formula  system  theory  remark  result
substrate-free Hf₀.₅Zr₀.₅O₂ film with a thickness of 6 cation layers, cut parallel to the (010) plane of the polar Pca21 crystal  both faces modified, each with 2 × (2 F replacing one O) per 27 Å² cell, Hf and Zr occupying alternate planes, polar along c  r²SCAN+rVV10  not checked against measurements; it may have no barrier to the lower form; only metastable  distance between cation planes 1 and 2, counting inward from the surface (average of top and bottom faces) 2.558 Å; distance between cation planes 2 and 3, counting inward from the surface (average of top and bottom faces) 2.648 Å; distance between cation planes 3 and 4, counting inward from the surface (average of top and bottom faces) 2.401 Å
substrate-free HfO₂ film with a thickness of 6 cation layers, cut parallel to the (001) plane of the polar Pca21 crystal  polar axis along c, uptake of 1 HF per face per 26 Å² cell, face polarity as cut  r²SCAN+rVV10  not checked against measurements; the film left that phase as it relaxed, and what it became depends on the search  out-of-plane distance between metal-ion layers 1 and 2, numbered from the positively poled face 2.596 Å; out-of-plane distance between metal-ion layers 2 and 3, numbered from the positively poled face 2.625 Å; out-of-plane distance between metal-ion layers 3 and 4, numbered from the positively poled face 2.609 Å; out-of-plane distance between metal-ion layers 4 and 5, numbered from the positively poled face 2.604 Å; out-of-plane distance between metal-ion layers 5 and 6, numbered from the positively poled face 2.582 Å
substrate-free ZrO₂ film with a thickness of 6 cation layers, cut parallel to the (001) plane of the polar Pca21 crystal  polar axis along c, uptake of 2 HF per face per 27 Å² cell, face polarity as cut  r²SCAN+rVV10  not checked against measurements; the film left that phase as it relaxed, and what it became depends on the search  out-of-plane distance between metal-ion layers 1 and 2, numbered from the positively poled face 2.801 Å; out-of-plane distance between metal-ion layers 2 and 3, numbered from the positively poled face 2.350 Å; out-of-plane distance between metal-ion layers 3 and 4, numbered from the positively poled face 2.819 Å; out-of-plane distance between metal-ion layers 4 and 5, numbered from the positively poled face 2.351 Å; out-of-plane distance between metal-ion layers 5 and 6, numbered from the positively poled face 2.800 Å